First-principles data

crystal	symmetry	system	functional	remark	result
bare Ru(10-10) surface	-	ordered monolayer of the phosphonic acid C4H11O3P (R-PO(OH)2 → RPO3H* + ½ H2, R = butyl), 4.36 molecules/nm², 1 per cell	optB88-vdW on rev-vdW-DF2 geometries	not checked against measurements; noisy by about 0.05 eV	work function of the uncoated surface 5.04 eV
non-crystalline In–Ga–Zn oxide with [In]:[Ga]:[Zn] = 5:1:6	-	Zn atom (bonded to 5 O; 3.99 Å from the defect) at an O vacancy holding one H (charge -1; as H on metal; the missing O was bonded to 4 Zn; nearest metals Zn at 1.8 Å, Zn at 1.9 Å, Zn at 2.1 Å, Zn at 2.1 Å and Ga at 3.5 Å)	r2SCAN meta-GGA	not checked against measurements; a learned potential made the glass; it may ionize in a larger cell; metals trap two of the electrons, and in HSE06 such forms are almost never as stable as charge +1; without the cell's charged background, about 0.2 eV higher per unit of positive charge; with the core hole its sign may differ	initial-state Zn 1s binding-energy shift (relative to its element's mean in the defect-free film) -0.46 eV; initial-state Zn 1s binding-energy shift (relative to the same atom without the defect) -0.19 eV
SiH2SiH2 on Si-terminated Mo3Si(110) with 4.4 Cl atoms per nm² preadsorbed	-	1.35 nm² of surface per periodic cell	optB88-vdW//rev-vdW-DF2	the same calculation in rev-vdW-DF2 missed its lab check on clean surfaces	formation energy (against SiH4(g) and H2(g)) -1.73 eV; change in adsorption energy from the clean surface (positive if weaker) -0.24 eV
decomposition of adsorbed SiHCl3 to adsorbed SiCl3 and adsorbed H on silicon-terminated C54 TiSi2(111) with 10.3 preadsorbed chlorine atoms per square nanometer	-	1.36 nm² of surface per periodic cell	rev-vdW-DF2	this method missed its lab check on clean surfaces' barriers; the layer has a lower arrangement that the search missed; the barrier may be too high, as the path starts above the reactants' lowest state; the surface itself rearranges; counts from the reactant's rearranged layer; the top may be too high, as its layer is in a higher form than the reactant's; may include a further rebuilding of the surface; a lower path, on which other bonds change too, may exist; the clean surface's value is doubtful	energy of the transition state less that on the clean surface, both relative to the gas 2.04 eV
Ti2N (dititanium nitride)	P4_2/mnm	vacancy-assisted calcium migration, substitutional on the Ti site, paired with V_Ti	optB86b-vdW on r²SCAN geometries	not checked against measurements	solute-vacancy binding energy (positive if they attract) 0.34 eV
amorphous In-Ga-Zn oxide (In:Ga:Zn = 2:1:2)	-	Ga atom (bonded to 5 O; to 4 O without the defect; 2.77 Å from the defect) at an O vacancy holding one H (charge +1; as H on metal; the missing O was bonded to 2 Ga and 1 Zn; nearest metals Ga at 1.7 Å, Zn at 2.1 Å, Ga at 2.8 Å, Zn at 2.9 Å and In at 3.4 Å)	r2SCAN meta-GGA	such values missed their lab check; a learned potential made the glass; includes a lasting rearrangement of the glass; the sign means little, as η is near 1	quadrupole coupling C_Q of ⁷¹Ga -22.2 MHz; field-gradient asymmetry η 1
freestanding (110)-oriented rutile TiO2 (P42/mnm) film 6 cation layers thick	-	2×1 surface cell, unpassivated surfaces, 1 Ta_Ti and 1 N_O co-doping per 38 Å² supercell, dopants in the central layers of the slab	r²SCAN+rVV10	not checked against measurements	shortest distance from Ta to N 2.01 Å; mean change in the bond vectors far from the dopants 0.01 Å
amorphous indium-gallium oxide (3:1 In:Ga)	-	In atom (neighbours O at 2.11, 2.16, 2.16, 2.20, 2.20 and 2.24 Å; nearest metal In at 3.17 Å; 2.71 Å from the defect) at interstitial H (charge +1; as a hydroxyl; nearest metals In at 2.5 Å, In at 2.7 Å, In at 2.9 Å, In at 3.0 Å and In at 3.1 Å)	HSE06 on r²SCAN geometries	such values missed their lab check, which had only other elements; a learned potential made the glass	quadrupole coupling C_Q of ¹¹⁵In -156 MHz; field-gradient asymmetry η 0.58
wurtzite zinc oxide	-	Va_Zn-Sn_Zn, most favourable atomic arrangement for each defect charge	HSE06 hybrid DFT	not checked against measurements	slope of the formation energy with tensile biaxial strain in the (001) plane (charge 0) -183 meV/%; slope of the formation energy with tensile strain under uniaxial stress along [100] (charge 0, minimum over orientations) -56 meV/%; slope of the formation energy with tensile strain under uniaxial stress along [100] (charge 0, maximum over orientations) -49 meV/%
the aqueous cleavage of the Ge-Ge bond of GeH(OH)2-GeH3 (a cluster model of germanium) by water (helped by NH3)	-	3 further explicit waters, etchant at 1 mol/L, associative path	LC-ωPBE-D3(BJ)/SMD//B3LYP-D4	this method missed its lab check; the change with temperature is unreliable; ωB97M-V's barriers for Ge and SiGe are far above those from measured etch rates	log10 of the Eyring rate per bond in s⁻¹ (80 °C, 1 mol/L of etchant) -5.6
amorphous indium-zinc oxide (2:1 In:Zn)	-	O atom (bonded to 4 In; 3.68 Å from the defect) at interstitial H (charge +1; as a hydroxyl; nearest metals Zn at 2.3 Å, Zn at 2.4 Å, In at 2.7 Å, Zn at 2.9 Å and In at 2.9 Å)	LAK on r²SCAN geometries	such values missed their lab check; a learned potential made the glass	quadrupole coupling C_Q of ¹⁷O 2.51 MHz
amorphous indium-gallium oxide (1:2 In:Ga)	-	In atom (neighbours O at 2.12, 2.14, 2.15, 2.15 and 2.18 Å; nearest metal Ga at 2.99 Å; 4.32 Å from the defect) at an O vacancy holding one H (charge 0; as H on metal; the missing O was bonded to 1 In and 2 Ga; nearest metals Ga at 1.8 Å, In at 2.2 Å, Ga at 2.3 Å, Ga at 3.3 Å and Ga at 3.7 Å)	r2SCAN meta-GGA	a learned potential made the glass; this form is never the stable one in HSE06	net s spin on the atom (in its PAW sphere) 0.006 electrons; net p spin on the atom (in its PAW sphere) 0.003 electrons; net d spin on the atom (in its PAW sphere) 0.001 electrons
the reaction SiIOH* → OH* + SiI* on Mo/Si-terminated tetragonal MoSi2(110)	-	-	RPBE//rev-vdW-DF2	not checked against measurements	reaction energy (each species adsorbed separately) 0.33 eV
amorphous HfO2 with 6.7 OH per nm²	-	band of the Hf-Cl stretch of Cl bonded to Hf (mixed with the antisymmetric Hf-O stretch of OH bonded to two Hf; Hf-O stretch of OH bonded to two Hf; 2 modes per cell) at the reacting site before the step O-H* + O-HfCl3* → (O)2HfCl2* + HCl (earlier: HfCl4 binds at O-H and loses Cl as HCl), 1.2 nm² cell	r²SCAN+rVV10	one small patch, and a learned potential made the glass	mean length of the stretching bonds 2.351 Å; Cartesian force constant between the bond's two atoms (along the bond) 13.4 eV/Å²
non-crystalline In–Ga–Zn oxide with [In]:[Ga]:[Zn] = 4:1:1	-	O atom (bonded to 2 In, 1 Ga and 1 Zn; 2.81 Å from the defect) at interstitial H (charge -1; as H on metal; nearest metals Zn at 1.6 Å, In at 2.4 Å, Ga at 2.9 Å, In at 3.0 Å and In at 3.0 Å)	HSE06 on r²SCAN geometries	such values missed their lab check; a learned potential made the glass; usually not the lowest form at this charge; the sign means little, as η is near 1	quadrupole coupling C_Q of ¹⁷O 2.88 MHz
non-crystalline In–Ga–Zn oxide with [In]:[Ga]:[Zn] = 1:1:2	-	In atom (with a share of the trapped electrons; neighbours O at 2.09, 2.23, 2.23 and 2.42 Å; nearest metal Zn at 2.74 Å; 4.04 Å from the defect) at interstitial H (charge -1; as a hydroxyl; nearest metals Zn at 2.2 Å, In at 2.4 Å, Zn at 2.4 Å, Zn at 2.7 Å and Zn at 3.0 Å)	HSE06 on r²SCAN geometries	such values missed their lab check, which had only other elements; a learned potential made the glass; it may ionize in a larger cell; metals trap two of the electrons, and in HSE06 such forms are almost never as stable as charge +1	quadrupole coupling C_Q of ¹¹⁵In -194 MHz; field-gradient asymmetry η 0.44
AuAl2 (purple plague)	Fm-3m	freestanding nanowire (growth direction [100], diameter 1.17 nm), Al24Au12 per period, 36 atoms in total	PBEsol on rescaled r²SCAN geometries	this method missed its lab check on elements' work functions; partly reconstructed from the ideal cut	work function 4.49 eV
β-Si3N4(0001) (OH: 6.0 nm⁻², NH: 6.0 nm⁻²)	-	etch step (*N)2(*NH)SiF + HF(g) → (*N)(*NH)SiF2 + *NH (HF breaking the Si-N back bond (to *N), with a neighbouring group of the surface as the proton's relay), computational cell spanning 1.50 nm² in the surface plane	r²SCAN+rVV10	the surface is metastable, as it has a lower form	change in the cell's outward dipole (with the products adsorbed, from the surface before the step) 0.47 e Å
MgZnO2:Mo (space group Pmc2₁) with Mo substituting 12.5% of Zn, [Mo_Zn] = 2.6×10²¹ cm⁻³	-	ordered alloy, periodic array of neutral dopants, at the undoped r2SCAN lattice, second-lowest competing form, site symmetry 1	r2SCAN meta-GGA	not checked against measurements	energy relative to the preferred form with site symmetry m 0.12 eV; mean nearest-neighbor distance of Mo 2.123 Å; shortest nearest-neighbor distance of Mo 2.065 Å; longest nearest-neighbor distance of Mo 2.248 Å; displacement of Mo from the lattice site 0.28 Å; magnetic moment per dopant 3.81 μB
tetragonal SrTiO3	I4/mcm	Rh on Ti's site, charge 0, spin 1/2, about C1 symmetry, nucleus: O with 1 Rh at 1.93 Å, 1 Ti at 2.02 Å and 3 Sr at 2.65 to 2.75 Å, 1.93 Å from the atom with the most spin	HSE06 hybrid DFT	some of the distortion may be the host's own	principal ¹⁷O hyperfine value (smallest in size) 8.99 MHz; principal ¹⁷O hyperfine value (middle in size) 10.4 MHz; principal ¹⁷O hyperfine value (largest in size) -42.9 MHz; core-polarization part of the isotropic ¹⁷O hyperfine coupling 14.0 MHz
Ni2Si (dinickel silicide)	Pnma	W_Si center	r2SCAN meta-GGA	-	Bader charge of W 0.82 e; magnetic moment of W 0 μB; relaxation volume 6.3 Å³; shortest W-Ni distance 2.40 Å; shortest W-Si distance 2.95 Å
AlN(0001) covered with H	-	reaction H* + H* → H2(g) (recombinative desorption) at two neighbouring top atoms (Al-H and Al-H), H on three of every four top atoms, 1.00 nm² cell	RPBE//r²SCAN+rVV10	not checked against measurements	reaction energy (to the separated products) 2.21 eV; reaction energy (to the adsorbed products, before desorption) 2.13 eV; desorption energy of the gaseous product 0.07 eV
InP (indium phosphide)	F-43m	In-site Mn at the 30° P-core Shockley partial, Burgers vector 1/6⟨112⟩, line along ⟨110⟩, glide plane (111), core structure: glide set, with its core atoms paired along the line, one defect per 16.7 Å of line	HSE06 on r²SCAN geometries	not checked against measurements	most stable charge state (at the core, Fermi level at mid-gap) -1 e; most stable charge state (in the bulk, Fermi level at mid-gap) -1 e; transition level above the bulk valence band (0/-1, in the bulk) 0.11 eV
HfZrO4	Pc	Al on Zr's site next to interstitial H, net spin 1 μB at charge -1 and 0 μB at charge -2, in a metastable form at charge -1	HSE06 hybrid DFT	one charge is never the lowest (negative U); the host also self-traps holes; such barriers missed their lab check, and real ones can be far lower	classical capture barrier from the configuration-coordinate curves (hole capture at charge -2) 0.12 eV; Marcus capture barrier (hole capture at charge -2) 0.01 eV